Calculated properties

We ran SevenNet-l3i5 (machine-learned potential) on Ti4TaGa4Al [#12] (+1% uniaxial deformation along [001]) and found that its E_strained − E_unstrained is 0.336 meV atom⁻¹ and its tension-positive uniaxial stress is 0.648 GPa. We ran PET-MAD-S 1.6 (machine-learned potential) on a sheet of HfZrS4 (+1% biaxial strain in its plane) and found that its E_strained − E_unstrained is 2.144 meV atom⁻¹ and its mean in-plane 2D stress (positive = tensile) is 0.863 N/m. When Pb2ZrSnO6 [Amm2] (-2% biaxial strain in the (100) plane) is calculated with MACE-MPA-0 (machine-learned potential), the E_strained − E_unstrained is 9.079 meV atom⁻¹ and the average in-plane normal stress (+ tensile, − compressive) is -5.205 GPa. When Sr2ZrTiO6 [I4/m] (-1.5% biaxial strain in the (110) plane) is calculated with PET-OMat-S (machine-learned potential), the E_strained − E_unstrained is 6.644 meV atom⁻¹ and the average in-plane normal stress (+ tensile, − compressive) is -5.506 GPa. We ran GGA-PBE on HfSiC2 [#156] ((11-20) biaxial strain, ε∥ = -1.5%, ε⊥ = 0) and found that its E_strained − E_unstrained is 7.812 meV atom⁻¹ and its average in-plane normal stress (+ tensile, − compressive) is -6.451 GPa. We ran EAM (force field) on Fe7PtPd6 [#123] (+1.5% equibiaxial strain in (001)) and found that its E_strained − E_unstrained is 2.009 meV atom⁻¹ and its average in-plane normal stress (+ tensile, − compressive) is 1.454 GPa. We ran GGA-PBE on ordered CdS0.5Se0.5 [#115] (-1.5% equibiaxial strain in (110)) and found that its E_strained − E_unstrained is 2.012 meV atom⁻¹ and its average in-plane normal stress (+ tensile, − compressive) is -0.693 GPa. When TaWNi6 [#187] (-0.8% equibiaxial strain in (0001)) is calculated with EAM (force field), the E_strained − E_unstrained is 2.228 meV atom⁻¹ and the average in-plane normal stress (+ tensile, − compressive) is -3.876 GPa. When rhombohedral BaTiO3 [#160] (-1% equibiaxial strain in (0001)) is calculated with PET-OMat-S (machine-learned potential), the E_strained − E_unstrained is 2.392 meV atom⁻¹ and the average in-plane normal stress (+ tensile, − compressive) is -2.901 GPa. We ran GGA-PBEsol on Pb5Se3Te2 [C2/m] (+0.5% biaxial strain in the (001) plane) and found that its E_strained − E_unstrained is 0.420 meV atom⁻¹ and its average in-plane normal stress (+ tensile, − compressive) is 0.460 GPa. We ran EAM (force field) on CoNi4Cu5 [P-6m2] (-1.5% biaxial strain in the (0001) plane) and found that its E_strained − E_unstrained is 5.655 meV atom⁻¹ and its average in-plane normal stress (+ tensile, − compressive) is -5.495 GPa. When HfZrCN [#187] (-3% equibiaxial strain in (0001)) is calculated with MACE-MPA-0 (machine-learned potential), the E_strained − E_unstrained is 40.94 meV atom⁻¹ and the average in-plane normal stress (+ tensile, − compressive) is -18.03 GPa.